Calculated properties

Calculations on rubidium scandium chromium telluride (Rb3Sc2CrTe6) (C2/m) with r2SCAN+rVV10 yield an energy above the ground-state hull of 18 meV per atom, an energy of cohesion of 3.70 eV/atom, a density ρ of 4.94 g/cm³ and a spin-orbit-corrected formation energy per atom of -1.222 eV/atom.
With r²SCAN, we obtain for Tl4Pa3NpO12 (Im-3m) a magnitude of ms(Np) with SOC of 1.70 μ_B.
With r²SCAN, we obtain for HgPuO4 (P21/c) a density-of-states mass of conduction electrons of 1.9 mₑ, an effective density of states in the conduction band at 300 K of 6.5e+19 cm⁻³, a gap to the next-higher conduction band in the same spin channel of 0.22 eV, an energy distance to the bottom of the conduction band of opposite spin of 0.61 eV, a hole mass of 3.1 mₑ and a valence band DOS mass of 4.4 mₑ.
With r2SCAN+rVV10, we obtain for K2Sc2US6 (C2/m) an effective mass mn* for electrons 2° away from the a axis of 12 mₑ and a me* along b of 18 mₑ.
With r2SCAN+rVV10, we obtain for Te (C2/m) an ε″ (interband, 3 eV) of 2.3 and an ε″ (interband, 5 eV) of 1.1.
With r2SCAN+rVV10, we obtain for nickel gallium telluride (Ni2GaTe3) (P-3m1) a D(EF) with spin-orbit interaction of 0.35 per eV per atom.
With r²SCAN, we obtain for Ca2Cu4SnGe3 (P-4m2) a volume of 18.1 Å³ per atom.
Calculations on Ca2VN3 (C2/c) with r²SCAN yield a V–N nearest-neighbor distance of 1.74 Å and a Ca–N nearest-neighbor distance of 2.42 Å.
With r²SCAN, we obtain for lanthanum actinium nitride (La5AcN6) (C2/m) a density-of-states mass of conduction electrons of 0.61 mₑ, an effective density of states in the conduction band at 300 K of 1.2e+19 cm⁻³, an energy difference between the first and second conduction bands of 1.18 eV, a hole mass of 0.67 mₑ, a valence band DOS mass of 1.6 mₑ and a 300 K effective density of valence-band states NV of 5.1e+19 cm⁻³.
With r²SCAN, we obtain for CaYIn4 intermetallic (Pmmm) an ε″ (interband, 0.5 eV) of 74, an ε″ (interband, 0.75 eV) of 43, an ε″ (interband, 1 eV) of 25, an ε″ (interband, 1.25 eV) of 23, an ε″ (interband, 1.5 eV) of 22 and an ε″ (interband, 2 eV) of 27.
With r²SCAN, we obtain for lanthanum hafnium iridium silicide (La2HfIr4Si3) (P-4m2) an absorption cross section per particle volume (C_abs/V) for a small sphere immersed in water, 400 to 700 nm of 11 μm²/μm³ and an absorption cross section per particle volume (C_abs/V) for a small sphere immersed in water, 700 to 1350 nm of 6.0 μm²/μm³.
With r2SCAN+rVV10, we obtain for C6H4BF3N2Se (P-1) a B0 of 15 GPa.
With r2SCAN + SOC, we obtain for rubidium copper arsenide (Rb3Cu3As2) (R-3m) a spin-splitting energy ΔE (VB) of 0.00 meV, an α (VB spin splitting) of 0.00 eV Å, a spin-orbit-induced spin splitting in the conduction band of 0.00 meV and a conduction band spin splitting parameter αc of 0.00 eV Å.
Calculations on MgTi2(PO4)3 (R-3c) with r2SCAN+U yield a 300 K effective density of valence-band states NV of 3e+20 cm⁻³, an energy separation to the next valence band of the same spin of 0.00 eV and a ΔE to VB top of opposite spin of 2.75 eV.
With r2SCAN shifted to the HSE06 gap, we obtain for LaSbS3 (Pnma) a computed absorption threshold measured from the band-gap energy of 0.23 eV, a direct absorption edge (α = 10 μm⁻¹) of 2.62 eV, an α_dir(589 nm) of 2.7 per μm and an ideal solar cell efficiency η (thickness L = 0.5 μm, direct absorption) of 22.4 %.
Calculations on thulium nickel silicide (Tm3Ni6Si2) (Im-3m) with r²SCAN yield an ε″ (interband, 3 eV) of 9.4 and an ε″ (interband, 5 eV) of 6.9.